With GGA-PBEsol, we obtain for a neutral Pt-on-Y antisite in MgYPt6 (P4/mmm) (32-atom cell) a density of states within about 0.4 eV of the Fermi level of 0.807 states/eV per atom.

Calculations on a 2D sheet of CdAt₂ (P-3m1) (layer count 1) with HLE16 yield an electron affinity of 4.58 eV.